| Crystal | Symmetry | Case | Method | Remark | Result |
|---|---|---|---|---|---|
| amorphous indium gallium zinc oxide with an atomic ratio of In:Ga:Zn = 1:1:2 | - | O atom (bonded to 4 Zn; 3.57 Å from the defect) at an O vacancy with one H 3.1 Å away (charge -1; as H on metal; the missing O was bonded to 1 In, 1 Ga and 2 Zn; the metals nearest to the vacant site are In at 1.7 Å, In at 2.1 Å, Zn at 2.2 Å, Ga at 2.7 Å and Zn at 3.2 Å) | DFT-r2SCAN | such values missed their lab check; a learned potential made the glass; metals trap two of the electrons, and in HSE06 such forms are almost never as stable as charge +1; includes a lasting rearrangement of the glass | NQCC C_Q for ¹⁷O 5.44 MHz; EFG asymmetry parameter η 0.32 |
| amorphous indium gallium zinc oxide with an atomic ratio of In:Ga:Zn = 2:1:3 | - | Zn atom (bonded to 5 O at 1.94 to 2.50 Å), sample 4, generated by quenching, no defect introduced | LAK on r2SCAN geometries | such values missed their lab check; a learned potential made the glass; the sign means little, as η is near 1 | ⁶⁷Zn quadrupole coupling C_Q (eQV_zz/h) 18.1 MHz |
| indium gallium zinc oxide | R3m | Fe dopant on a Zn site (FeZn), ordered host, defect charge +2, spin moment 4 μB per defect, carrier scattering of phonons omitted, defect density 1E20/cm³, 300 K, single-mode RTA | PBEsol (partly with r2SCAN force constants) + T-matrix and Boltzmann transport | the same calculation in r2SCAN missed its lab check on dopants that give free carriers; the defect's scattering is probably a little low; leaves out scattering by the defect's spin or reorientation; the real, disordered material conducts heat much less well | phonon mean free path at 50% cumulative thermal conductivity 210 nm |
| baddeleyite-type hafnia | - | Ta–H complex (Ta_Hf–H_i), charge +1, spin 1/2, about C1 symmetry, nucleus: Ta with 7 O at 2.06 to 2.19 Å and 1 H at 2.35 Å, part of the defect and with the most spin | PBEsol on HSE06 geometries | this charge is never the stable one | Voronoi spin population of the atom 0.571 electrons |
| α-quartz SiO2(10-10) surface with 7.6 vicinal silanols/nm² | - | band of the rock of CH3 bonded to Si (mixed with the antisymmetric Si-C stretch of CH3 bonded to Si; motion of the slab's own bonds; the 3rd highest in wavenumber of 3 such; 2 modes per cell) at the reacting site after the step O-H* + SiMe3(NMe2) → O-SiMe3* + HNMe2, cell area 1.3 nm² | r2SCAN+rVV10 | such values missed their lab check in r2SCAN+rVV10; the product may have lower forms; less sure, as it couples to atoms that were held | intensity-weighted mean harmonic frequency 686 cm^-1; ω_harm (D in place of H) 535 cm^-1 |
| amorphous In-Ga-O with In:Ga = 1:1 | - | O atom (bonded to 1 In and 2 Ga at 1.81 to 2.27 Å), sample 7, generated by quenching, no defect introduced | r2SCAN with semicore states | such values missed their lab check; a learned potential made the glass | NQCC C_Q for ¹⁷O 3.87 MHz |
| hydroxylated α-Al2O3(0001) surface with 15.3 bridging OH groups per nm² | - | intact adsorbed Ir(acac)3, adsorbate coverage of 0.73 per nm² | r2SCAN on r2SCAN+rVV10 geometries | - | ΔE_vac (adsorbate-covered minus adsorbate-free surface) 0.01 eV |
| amorphous indium gallium zinc oxide with an atomic ratio of In:Ga:Zn = 1:3:6 | - | Zn atom (bonded to 3 O; 2.49 Å from the defect) at interstitial H (charge -1; as a hydroxyl; nearest metals Zn at 2.3 Å, Zn at 2.5 Å, Ga at 2.6 Å, Ga at 2.6 Å and Zn at 2.7 Å) | LAK on r2SCAN geometries | such values missed their lab check; a learned potential made the glass; it may ionize in a larger cell; metals trap two of the electrons, and in HSE06 such forms are almost never as stable as charge +1 | ⁶⁷Zn quadrupole coupling C_Q (eQV_zz/h) -30.6 MHz |
| ordered In0.5Ga0.5As | - | recoiling In atom, CuAu-ordered zinc blende, PKA bonded to 4 As, 144-atom supercell, 0 K, recoil ≈3° off [-1-1-1], 67° from the nearest bond direction, impact parameter 2.1 Å to the As atom 4.3 Å ahead, single trajectory at E_PKA = 9.09 eV | r2SCAN molecular dynamics | may be off, as a trajectory didn't conserve energy well | distance of the primary knock-on atom (PKA) from its initial position at 840.73 fs 4.83 Å |
| Ge(111), with one H on each top Ge atom | - | etch step (*Ge)SiH2(OH) + HCl(g) → *GeH + SiH2Cl(OH)(g) (HCl breaking the last Si-Ge back bond), 1.25 nm² cell | r2SCAN+rVV10 | not checked against measurements | reactant adsorption energy (negative if bound) -0.31 eV; E(separated products) − E(separated reactants) -0.66 eV; energy of reaction from infinitely separated reactants to surface-bound products prior to desorption -0.87 eV; desorption energy of the gas-phase product 0.21 eV |
| wurtzite aluminum nitride | P63mc | Mg dopant on an Al site (MgAl), spin-polarized, total moment 1 μB at charge state 0 and 0 μB at charge state -1 | DFT-r2SCAN | such values missed their lab check | energy of the effective phonon mode at charge 0, 1D configuration coordinate for the 0/-1 transition 45 meV; lattice relaxation energy in charge state -1, starting from the relaxed structure of charge state 0 0.51 eV; Huang–Rhys S of the final charge state -1 after a vertical transition at the geometry of charge state 0 6.5; energy of the effective phonon mode at charge -1, 1D configuration coordinate for the 0/-1 transition 65 meV; luminescence band width at 0 K for capture of an electron by the defect with charge 0 0.52 eV |
| Si-Si scission by OH⁻(aq) (Si model cluster: SiF3-SiH2OH) | - | 3 extra explicit H2O, [etchant] = 1 M, associative pathway | PBE0-D3(BJ)/SMD//B3LYP-D4 | this method missed its lab check; the change with temperature is unreliable | log10 of the reaction rate per bond in 1/s from the Eyring equation at 80 °C with 1 M etchant -2.7 |
| the aqueous cleavage of the Si-Si bond of SiF3-SiH3 (a cluster model of silicon) by F⁻ with NH4⁺ | - | 3 further explicit waters, etchant at 1 mol/L, its parts already together, associative path | PBE0-D3(BJ)/SMD//B3LYP-D4 | this method missed its lab check | Gibbs free energy of the reactant complex relative to the separated reactants at 25 °C 35.9 kJ/mol; relative free energy ΔG of the adduct IM1 at 25 °C (separated reactants taken as zero) -22.5 kJ/mol; ΔG(separated reactants → transition state 2) for forming the Si–O bond at 25 °C 9.5 kJ/mol; Gibbs free energy of the second intermediate (adduct) relative to the separated reactants at 25 °C 4.5 kJ/mol; G(TS3) − G(separated reactants), Si–Si breaks, 25 °C 62.6 kJ/mol; free-energy change for forming the third intermediate (cleaved bond, new group at the reaction centre) from the separated reactants at 25 °C 41.7 kJ/mol |
| Ti2N | P42/mnm | Br trapped at a vacancy of N, Br next to 6 Ti, including the vacancy's formation, Br taken from HBr with release of H2, removed N referred to the pure element | r2SCAN+rVV10 on rescaled r2SCAN geometries | not checked against measurements | heat of solution without zero-point correction 7.06 eV; solution energy including r2SCAN zero-point energy 7.08 eV |
| O interstitial in 2:3:1 (In:Ga:Zn) amorphous In-Ga-Zn oxide | - | site that relaxes to a peroxide ion in charge state 0, with one O bonded to Ga at 1.90 Å and In at 2.16 Å and the second O to Ga at 1.94 Å and Zn at 2.18 Å, EF = E_CBM, μ referenced to ½O2 | DFT-HSE06 | a learned potential made the glass; not checked against measurements, and a related check on crystals missed; a single hole may be bound too weakly; one site in one model; includes a lasting rearrangement of the glass | defect formation energy E^f[X^q] for q = -1 0.03 eV |
| β-gallium(III) oxide | C2/m | Cd dopant on a Ga site (CdGa), charge 0, spin 1/2, on the Ga site with 6 O at a mean 2.00 Å, about C1 symmetry, nucleus: O with 2 Ga at 1.88 to 2.02 Å and 1 Cd at 2.17 Å, with the most spin | DFT-HSE06 | - | isotropic part of the ¹⁷O hyperfine tensor -37.6 MHz; A_dip(¹⁷O) (A∥ = A_iso + 2A_dip) -82.5 MHz; ¹⁷O NQCC -9.20 MHz; EFG asymmetry parameter η 0.79; Voronoi spin population of the atom 0.522 electrons; local s-channel spin population (PAW-sphere projection) 0.009 electrons |
| Ba-substituted polar orthorhombic ZrO2 with Ba on 6.25% of cation sites and 3.12% of the O sites vacant to compensate it | - | on a (111) polar-phase template at -2% epitaxial strain, in its own energetically favored orientation, one Zr30Ba2O62 quasirandom configuration | HSE06 on r2SCAN+rVV10 geometries | not checked against measurements | E_HOMO − E_HOMO(polar Pca2_1 film), anion-aligned 0.00 eV; conduction band minimum relative to that of the polar Pca21 film (aligned at the anions) 0.00 eV |
| free-standing wurtzite (P6_3mc) AlN(0001) slab with 7 cation layers | - | p(2×2), +P face capped with 3 OH⁻ and −P face with 3 H⁺, 1 La on Al sites per 33 Å², dopants in the top cation layer of the −P face | r2SCAN+rVV10 | not checked against measurements; includes a lasting rearrangement of the host; sensitive to the arrangement of H | ΔE_vac(doped) − ΔE_vac(undoped) with ΔE_vac taken as positive minus negative polar face 1.87 eV |
| cubic gallium(III) phosphide | - | N–vacancy complex (NP–VP), charge +3, atom: N with 4 Ga at 1.95 to 2.11 Å, part of the defect | r2SCAN ΔSCF | such values missed their lab check; one k-point can split like atoms by about 0.3 eV | N 1s XPS chemical shift vs. N on the P site (q = 0) 0.91 eV; initial-state N 1s binding-energy shift with respect to the N_P defect with charge 0 0.93 eV; N 1s XPS shift due to final-state effects (referenced to nitrogen substituting for phosphorus in the 0 charge state) -0.02 eV |
| O vacancy near the interface of amorphous Al2O3 on one-layer WSe2 | - | 2.1 Å deep in the a-Al2O3 layer measured from interface 1, bonded to 3 Al | HSE06+D3(BJ) | one site in one model; a metastable level; this method missed its lab check; includes rebonding | vertical 0 → +1 transition level above the valence band maximum of monolayer WSe2 -0.25 eV; Franck-Condon shift in the final state of the 0 → +1 charge transition 1.51 eV; mass-weighted atomic displacement on charge capture or emission, ΔQ (+1/0) 5.5 amu^½ Å |
| reaction Ti(cyclo[CCHCHCHCHCH])(C6H6)* → Ti(C6H6)* + cyclo[CCHCHCHCHCH]* on Si/Ti-terminated C54-TiSi2(131) (axes a < b < c) | - | - | rev-vdW-DF2 | this method puts whole depositions too far uphill | reaction energy at infinite separation of the adsorbed species -0.38 eV |
| the reaction Ru(acac)2(CO)2* → Ru(acac)(CO)2* + acac* on Ru(0001) precovered with 5.7 CO per nm² | - | 1.59 nm² cell, acac: acetylacetonate | harmonic transition-state theory on optB88-vdW//rev-vdW-DF2 | the same calculation in rev-vdW-DF2 missed its lab check on clean surfaces' barriers; a lower path may have been missed; any barrier to entering the layer is left out; DFT didn't follow the whole path; may be too fast, as any rise to the separated fragments isn't counted | log10 of the probability of reaction per impinging gas molecule at 300 °C, provided the layer does not block it 0.0 |
| amorphous Ga-Zn oxide (Ga:Zn = 5:1) | - | O atom (bonded to 3 Ga at 1.83 to 1.88 Å), defect-free, quenched sample 7 | r2SCAN with semicore states | such values missed their lab check; a learned potential made the glass | NQCC C_Q for ¹⁷O 5.82 MHz |
| magnesia | Fm-3m | Ti–H complex (Ti_Mg–H_i), charge -1, spin 1, about C3v symmetry, nucleus: O with 6 Mg at 2.00 to 2.23 Å and 1 H at 2.05 Å, 3.74 Å from the atom with the most spin | r2SCAN on HSE06 geometries | - | ¹⁷O NQCC 1.47 MHz; Voronoi spin population of the atom -0.007 electrons |
| a-InGaZnO (In:Ga:Zn = 5:1:6) with one O atom replaced by F | - | - | DFT-HSE06 | a learned potential made the glass; not checked against measurements; some of the neutral vacancies are shallow in r2SCAN, and may ionise in a larger cell | standard deviation over sites of the Fermi level, counted upwards from the conduction band minimum, at which the ion takes two electrons and parts into a neutral O vacancy and a distant ion (charge +1) 0.28 eV |
| Sr-doped wurtzite Zn0.67Mg0.33O with Sr on 16.7% of cation sites | - | no applied stress, one quasirandom Zn24Mg16Sr8O48 supercell, single-domain homogeneous reversal by way of the h-BN-type structure | DFT-PBEsol | not checked against measurements | barrier height for polarization switching 65.6 meV per formula unit; energy offset of the reversed-polarization state from the starting state, without dopant migration -5.3 meV per formula unit; c-axis spontaneous polarization, half the polarization change on switching 71.5 μC cm⁻² |
| O interstitial near where Al2O3 meets the (0001) face of Al0.25Ga0.75N | - | 0.9 Å into the amorphous Al2O3 from interface 1, the Ga face, (0001), of Al0.25Ga0.75N against Al2O3, bonded to 3 Al at charge +1, bonded to 3 Al at charge -2 | DFT-HSE06 | one site in one model | net spin polarization N↑ − N↓ in charge state -2 0.00 Bohr magnetons; O–Al bond length, the shortest bond of the O atom, in charge state -2 1.762 Å; IAO charge of the O atom, charge state -2 -0.89 e |
| monoclinic HfO2(001) film on an amorphous SiO2 substrate | - | O atom (bonded to 1 Si at 1.60 Å and 1 Hf at 1.97 Å with an angle of 136°; 2.5 Å from the defect's centre; 0.8 Å into the amorphous SiO2 from the interface) at interstitial H (charge -1; 1.5 Å into the amorphous SiO2 from the interface) in a stack | HSE06 ΔSCF | atoms' shifts narrowly missed their lab check; one small model of the interface; atoms move off their sites; includes this model's interface dipole | O 1s core-electron binding energy (CEBE) minus its mean inside the monoclinic HfO2 without the defect -0.56 eV |
| hydrolysis of the Si–O bond in SiF3-OAl(OH)2(H2O) (aluminum silicate cluster model) by water in aqueous solution | - | associative mechanism, in pure water, 3 extra water molecules treated explicitly | ωB97M-V/SMD//B3LYP-D4 | this method missed its lab check; the metal has fewer neighbors than in many solids, so may react far more easily than its film; the metal may hold too few waters; forms with a further bridge, which can be much lower, were left out | Gibbs free energy barrier at 25 °C (largest rise from the reactants or any preceding minimum) 41.6 kJ/mol; log10 of the pseudo-first-order Eyring rate constant per bond in s⁻¹ at 25 °C in pure water 5.5 |
| Si3H8 adsorbed on Si-terminated CoSi2(111) precovered with 3.6 CO per nm² | - | 1.12 nm² cell | r2SCAN+rVV10//rev-vdW-DF2 | the same calculation in rev-vdW-DF2 missed its lab check on clean surfaces | E_ads (negative if bound) -0.47 eV; coverage-induced change in adsorption energy from the clean surface (positive if weaker) 0.03 eV |
| pristine (100) face of TiN | - | ordered monolayer of the sulfonic acid C18H38O3S (R-SO3H → RSO3* + ½ H2, R = octadecyl), coverage 4.48 molecules nm⁻², 2 per surface cell | rev-vdW-DF2 | this kind of calculation missed its lab check; such changes were mostly too negative | change in work function after coating (Δφ) 0.71 eV |
| Sr,Mo-codoped polar orthorhombic HfO2 (Pca2₁) with 3.12% Sr and 3.12% Mo on the cation sites | - | cell and ions relaxed to zero stress, single Hf30SrMoO64 SQS cell | DFT-HSE06 | not checked against measurements | ⟨ε∞⟩ 4.47 |